At the G₀W₀@r²SCAN level, 3R-CaGe<sub>2</sub> shows a G0W0 quasiparticle lifetime of electrons 2 eV above the Fermi level of 6.6 fs, a single-shot GW inelastic MFP of excited electrons at 2 eV of 3.8 nm, a single-shot GW inelastic MFP of excited electrons at 5 eV of 0.9 nm, a quasihole lifetime at 2 eV from one-shot GW of 8.6 fs and an inelastic scattering length of holes at 2 eV in the G0W0 approximation of 3.8 nm.
According to G₀W₀@r²SCAN, AlAu<sub>3</sub>Cu<sub>4</sub> [Immm, No. 71] has a G0W0 quasiparticle lifetime of electrons 2 eV above the Fermi level of 14.4 fs, a single-shot GW inelastic MFP of excited electrons at 2 eV of 18.1 nm, a single-shot GW inelastic MFP of excited electrons at 5 eV of 3.4 nm, a quasihole lifetime at 2 eV from one-shot GW of 19.5 fs and an inelastic scattering length of holes at 2 eV in the G0W0 approximation of 2.6 nm.
According to G₀W₀@r²SCAN, TaTi<sub>2</sub>Ge<sub>2</sub> [P4/mbm, No. 127] has a G0W0 quasiparticle lifetime of electrons 2 eV above the Fermi level of 7.9 fs, a single-shot GW inelastic MFP of excited electrons at 2 eV of 1.8 nm, a single-shot GW inelastic MFP of excited electrons at 5 eV of 0.4 nm, a quasihole lifetime at 2 eV from one-shot GW of 6.1 fs and an inelastic scattering length of holes at 2 eV in the G0W0 approximation of 1.8 nm.
At the G₀W₀@r²SCAN level, ZnV<sub>3</sub> [Cmmm, No. 65] shows a G0W0 quasiparticle lifetime of electrons 2 eV above the Fermi level of 5.8 fs, a single-shot GW inelastic MFP of excited electrons at 2 eV of 1.5 nm, a single-shot GW inelastic MFP of excited electrons at 5 eV of 0.7 nm, a quasihole lifetime at 2 eV from one-shot GW of 3.1 fs and an inelastic scattering length of holes at 2 eV in the G0W0 approximation of 0.8 nm.
At the G₀W₀@r²SCAN level, GaHf<sub>2</sub>Sb<sub>3</sub> [P-4m2, No. 115] shows a G0W0 quasiparticle lifetime of electrons 2 eV above the Fermi level of 13.7 fs, a single-shot GW inelastic MFP of excited electrons at 2 eV of 6.2 nm, a single-shot GW inelastic MFP of excited electrons at 5 eV of 0.9 nm, a quasihole lifetime at 2 eV from one-shot GW of 6.1 fs and an inelastic scattering length of holes at 2 eV in the G0W0 approximation of 2.9 nm.
According to G₀W₀@r²SCAN, Cd<sub>3</sub>Au<sub>2</sub> [P-3m1, No. 164] has a G0W0 quasiparticle lifetime of electrons 2 eV above the Fermi level of 16.1 fs, a single-shot GW inelastic MFP of excited electrons at 2 eV of 17.7 nm, a single-shot GW inelastic MFP of excited electrons at 5 eV of 4.06 nm, a quasihole lifetime at 2 eV from one-shot GW of 9.4 fs and an inelastic scattering length of holes at 2 eV in the G0W0 approximation of 9.9 nm.
At the G₀W₀@r²SCAN level, MnP-type PtGe shows a G0W0 quasiparticle lifetime of electrons 2 eV above the Fermi level of 9.4 fs, a single-shot GW inelastic MFP of excited electrons at 2 eV of 7.2 nm, a single-shot GW inelastic MFP of excited electrons at 5 eV of 2.3 nm, a quasihole lifetime at 2 eV from one-shot GW of 13.1 fs and an inelastic scattering length of holes at 2 eV in the G0W0 approximation of 5.7 nm.
According to G₀W₀@r²SCAN, TaAu3 [Pm-3m] (start: r²SCAN) has a G0W0 quasiparticle lifetime of electrons 2 eV above the Fermi level of 2.1 fs, a single-shot GW inelastic MFP of excited electrons at 2 eV of 0.9 nm, a quasihole lifetime at 2 eV from one-shot GW of 5.8 fs, an inelastic scattering length of holes at 2 eV in the G0W0 approximation of 2.6 nm and a single-shot GW inelastic MFP of excited electrons at 5 eV of 0.9 nm.
At the G₀W₀@r²SCAN level, HfTe<sub>2</sub> [P-3m1, No. 164] shows a G0W0 quasiparticle lifetime of electrons 2 eV above the Fermi level of 4.2 fs, a single-shot GW inelastic MFP of excited electrons at 2 eV of 2.0 nm, a single-shot GW inelastic MFP of excited electrons at 5 eV of 1.78 nm, a quasihole lifetime at 2 eV from one-shot GW of 7.3 fs and an inelastic scattering length of holes at 2 eV in the G0W0 approximation of 3.5 nm.
At the G₀W₀@r²SCAN level, Sr4GaSn3 [Pmm2] shows a G0W0 quasiparticle lifetime of electrons 2 eV above the Fermi level of 5.4 fs, a single-shot GW inelastic MFP of excited electrons at 2 eV of 2.54 nm, a single-shot GW inelastic MFP of excited electrons at 5 eV of 0.8 nm, a quasihole lifetime at 2 eV from one-shot GW of 3.2 fs and an inelastic scattering length of holes at 2 eV in the G0W0 approximation of 1.2 nm.
According to G₀W₀@r²SCAN, Pt5GaP [P4/mmm] has a G0W0 quasiparticle lifetime of electrons 2 eV above the Fermi level of 12.9 fs, a single-shot GW inelastic MFP of excited electrons at 2 eV of 9.5 nm, a single-shot GW inelastic MFP of excited electrons at 5 eV of 2.1 nm, a quasihole lifetime at 2 eV from one-shot GW of 11.0 fs and an inelastic scattering length of holes at 2 eV in the G0W0 approximation of 2.92 nm.
According to G₀W₀@r²SCAN, Zr<sub>2</sub>HfN [P6<sub>3</sub>/mmc, No. 194] (start: r²SCAN) has a G0W0 quasiparticle lifetime of electrons 2 eV above the Fermi level of 4.1 fs, a single-shot GW inelastic MFP of excited electrons at 2 eV of 1.6 nm, a quasihole lifetime at 2 eV from one-shot GW of 2.1 fs, an inelastic scattering length of holes at 2 eV in the G0W0 approximation of 0.53 nm and a single-shot GW inelastic MFP of excited electrons at 5 eV of 0.5 nm.
According to G₀W₀@r²SCAN, Sn<sub>3</sub>GaBa<sub>4</sub> [Pmm2, No. 25] has a G0W0 quasiparticle lifetime of electrons 2 eV above the Fermi level of 4.3 fs, a single-shot GW inelastic MFP of excited electrons at 2 eV of 2.0 nm, a single-shot GW inelastic MFP of excited electrons at 5 eV of 0.7 nm, a quasihole lifetime at 2 eV from one-shot GW of 2.8 fs and an inelastic scattering length of holes at 2 eV in the G0W0 approximation of 1.0 nm.
According to G₀W₀@r²SCAN, GaCu<sub>2</sub>Sr [Fm-3m, No. 225] has a G0W0 quasiparticle lifetime of electrons 2 eV above the Fermi level of 8.3 fs, a single-shot GW inelastic MFP of excited electrons at 2 eV of 8.5 nm, a single-shot GW inelastic MFP of excited electrons at 5 eV of 1.4 nm, a quasihole lifetime at 2 eV from one-shot GW of 10.1 fs and an inelastic scattering length of holes at 2 eV in the G0W0 approximation of 2.2 nm.
At the G₀W₀@r²SCAN level, Ti2Pt3 [Cmcm] shows a G0W0 quasiparticle lifetime of electrons 2 eV above the Fermi level of 3.5 fs, a single-shot GW inelastic MFP of excited electrons at 2 eV of 0.6 nm, a single-shot GW inelastic MFP of excited electrons at 5 eV of 0.86 nm, a quasihole lifetime at 2 eV from one-shot GW of 7.8 fs and an inelastic scattering length of holes at 2 eV in the G0W0 approximation of 1.9 nm.
According to G₀W₀@r²SCAN, AgSrGe [P-6m2, No. 187] has a G0W0 quasiparticle lifetime of electrons 2 eV above the Fermi level of 8.0 fs, a single-shot GW inelastic MFP of excited electrons at 2 eV of 4.6 nm, a single-shot GW inelastic MFP of excited electrons at 5 eV of 1.2 nm, a quasihole lifetime at 2 eV from one-shot GW of 2.5 fs and an inelastic scattering length of holes at 2 eV in the G0W0 approximation of 1.8 nm.
At the G₀W₀@r²SCAN level, Y<sub>4</sub>GeN<sub>3</sub> [P6<sub>3</sub>/mmc, No. 194] shows a G0W0 quasiparticle lifetime of electrons 2 eV above the Fermi level of 6.6 fs, a single-shot GW inelastic MFP of excited electrons at 2 eV of 2.7 nm, a single-shot GW inelastic MFP of excited electrons at 5 eV of 0.8 nm, a quasihole lifetime at 2 eV from one-shot GW of 11.9 fs and an inelastic scattering length of holes at 2 eV in the G0W0 approximation of 3.14 nm.
According to G₀W₀@r²SCAN, AlNb<sub>4</sub>C<sub>2</sub> [Cmcm, No. 63] has a G0W0 quasiparticle lifetime of electrons 2 eV above the Fermi level of 8.5 fs, a single-shot GW inelastic MFP of excited electrons at 2 eV of 2.3 nm, a single-shot GW inelastic MFP of excited electrons at 5 eV of 0.6 nm, a quasihole lifetime at 2 eV from one-shot GW of 8.7 fs and an inelastic scattering length of holes at 2 eV in the G0W0 approximation of 1.9 nm.
At the G₀W₀@r²SCAN level, Ti<sub>4</sub>SiN<sub>3</sub> [P6<sub>3</sub>/mmc, No. 194] shows a G0W0 quasiparticle lifetime of electrons 2 eV above the Fermi level of 3.3 fs, a single-shot GW inelastic MFP of excited electrons at 2 eV of 0.7 nm, a single-shot GW inelastic MFP of excited electrons at 5 eV of 0.3 nm, a quasihole lifetime at 2 eV from one-shot GW of 5.9 fs and an inelastic scattering length of holes at 2 eV in the G0W0 approximation of 3.3 nm.
At the G₀W₀@r²SCAN level, Ga<sub>4</sub>PtNi<sub>3</sub> [R3, No. 146] shows a G0W0 quasiparticle lifetime of electrons 2 eV above the Fermi level of 10.9 fs, a single-shot GW inelastic MFP of excited electrons at 2 eV of 5.0 nm, a single-shot GW inelastic MFP of excited electrons at 5 eV of 2.9 nm, a quasihole lifetime at 2 eV from one-shot GW of 4.0 fs and an inelastic scattering length of holes at 2 eV in the G0W0 approximation of 0.3 nm.
At the G₀W₀@r²SCAN level, Ti<sub>3</sub>AlN<sub>4</sub> [Pm-3m, No. 221] shows a G0W0 quasiparticle lifetime of electrons 2 eV above the Fermi level of 2.1 fs, a single-shot GW inelastic MFP of excited electrons at 2 eV of 0.5 nm, a single-shot GW inelastic MFP of excited electrons at 5 eV of 0.4 nm, a quasihole lifetime at 2 eV from one-shot GW of 3.8 fs and an inelastic scattering length of holes at 2 eV in the G0W0 approximation of 2.6 nm.
According to G₀W₀@r²SCAN, Ba5AlI4 [I4/m] has a G0W0 quasiparticle lifetime of electrons 2 eV above the Fermi level of 2.6 fs, a single-shot GW inelastic MFP of excited electrons at 2 eV of 0.8 nm and a single-shot GW inelastic MFP of excited electrons at 5 eV of 0.286 nm.
At the G₀W₀@r²SCAN level, Cd<sub>2</sub>SbTe [P-6m2, No. 187] shows a G0W0 quasiparticle lifetime of electrons 2 eV above the Fermi level of 9.3 fs, a single-shot GW inelastic MFP of excited electrons at 2 eV of 8.4 nm, a single-shot GW inelastic MFP of excited electrons at 5 eV of 2.6 nm, a quasihole lifetime at 2 eV from one-shot GW of 3.4 fs and an inelastic scattering length of holes at 2 eV in the G0W0 approximation of 2.4 nm.
According to G₀W₀@r²SCAN, Ti<sub>4</sub>LiN<sub>4</sub> [I4/m, No. 87] has a G0W0 quasiparticle lifetime of electrons 2 eV above the Fermi level of 4.6 fs, a single-shot GW inelastic MFP of excited electrons at 2 eV of 1.0 nm, a single-shot GW inelastic MFP of excited electrons at 5 eV of 0.3 nm, a quasihole lifetime at 2 eV from one-shot GW of 2.9 fs and an inelastic scattering length of holes at 2 eV in the G0W0 approximation of 0.7 nm.
At the G₀W₀@r²SCAN level, ordered Sr<sub>0.5</sub>Ca<sub>0.5</sub>Si<sub>2</sub> [P-3m1, No. 164] shows a G0W0 quasiparticle lifetime of electrons 2 eV above the Fermi level of 8.8 fs, a single-shot GW inelastic MFP of excited electrons at 2 eV of 4.2 nm, a single-shot GW inelastic MFP of excited electrons at 5 eV of 1.1 nm, a quasihole lifetime at 2 eV from one-shot GW of 6.7 fs and an inelastic scattering length of holes at 2 eV in the G0W0 approximation of 3.7 nm.
According to G₀W₀@r²SCAN, TiGe [Pnma, No. 62] has a G0W0 quasiparticle lifetime of electrons 2 eV above the Fermi level of 4.6 fs, a single-shot GW inelastic MFP of excited electrons at 2 eV of 0.8 nm, a single-shot GW inelastic MFP of excited electrons at 5 eV of 0.5 nm, a quasihole lifetime at 2 eV from one-shot GW of 7.4 fs and an inelastic scattering length of holes at 2 eV in the G0W0 approximation of 2.36 nm.
According to G₀W₀@r²SCAN, SnZnY [P6<sub>3</sub>/mmc, No. 194] has a G0W0 quasiparticle lifetime of electrons 2 eV above the Fermi level of 8.7 fs, a single-shot GW inelastic MFP of excited electrons at 2 eV of 4.7 nm, a single-shot GW inelastic MFP of excited electrons at 5 eV of 1.1 nm, a quasihole lifetime at 2 eV from one-shot GW of 8.3 fs and an inelastic scattering length of holes at 2 eV in the G0W0 approximation of 4.6 nm.
At the G₀W₀@r²SCAN level, Cu<sub>2</sub>GeTe<sub>3</sub> [Imm2, No. 44] shows a G0W0 quasiparticle lifetime of electrons 2 eV above the Fermi level of 10.7 fs, a single-shot GW inelastic MFP of excited electrons at 2 eV of 3.4 nm, a single-shot GW inelastic MFP of excited electrons at 5 eV of 1.6 nm, a quasihole lifetime at 2 eV from one-shot GW of 4.8 fs and an inelastic scattering length of holes at 2 eV in the G0W0 approximation of 0.9 nm.
According to G₀W₀@r²SCAN, Ti<sub>2</sub>B<sub>3</sub> [Cmcm, No. 63] has a G0W0 quasiparticle lifetime of electrons 2 eV above the Fermi level of 10.54 fs, a single-shot GW inelastic MFP of excited electrons at 2 eV of 4.2 nm, a single-shot GW inelastic MFP of excited electrons at 5 eV of 0.5 nm, a quasihole lifetime at 2 eV from one-shot GW of 8.7 fs and an inelastic scattering length of holes at 2 eV in the G0W0 approximation of 2.8 nm.
At the G₀W₀@r²SCAN level, Os2AuBe3 [P4/mmm] shows a G0W0 quasiparticle lifetime of electrons 2 eV above the Fermi level of 8.0 fs, a single-shot GW inelastic MFP of excited electrons at 2 eV of 6.6 nm, a single-shot GW inelastic MFP of excited electrons at 5 eV of 1.9 nm, a quasihole lifetime at 2 eV from one-shot GW of 3.8 fs and an inelastic scattering length of holes at 2 eV in the G0W0 approximation of 1.33 nm.
According to G₀W₀@r²SCAN, Al<sub>3</sub>Os [P6<sub>3</sub>/mmc, No. 194] has a G0W0 quasiparticle lifetime of electrons 2 eV above the Fermi level of 11.0 fs, a single-shot GW inelastic MFP of excited electrons at 2 eV of 5.7 nm, a single-shot GW inelastic MFP of excited electrons at 5 eV of 1.7 nm, a quasihole lifetime at 2 eV from one-shot GW of 5.7 fs and an inelastic scattering length of holes at 2 eV in the G0W0 approximation of 2.0 nm.
According to G₀W₀@r²SCAN, Zn<sub>4</sub>YCa [Imm2, No. 44] has a G0W0 quasiparticle lifetime of electrons 2 eV above the Fermi level of 4.6 fs, a single-shot GW inelastic MFP of excited electrons at 2 eV of 2.0 nm, a single-shot GW inelastic MFP of excited electrons at 5 eV of 0.6 nm, a quasihole lifetime at 2 eV from one-shot GW of 2.5 fs and an inelastic scattering length of holes at 2 eV in the G0W0 approximation of 1.8 nm.